Simulation summary

MS2 gives rhombohedral ScSbSe2Te [R3m, No. 160] a conduction-band effective mass of 1.02 m_0.

MACE-MPA-0 (machine-learned potential) predicts that trigonal Ge5Si [P3m1, No. 156] (+0.75% biaxial strain parallel to (11-20)) has a strain energy per atom of 1.245 meV per atom and an average in-plane stress (tensile positive) of 1.151 GPa.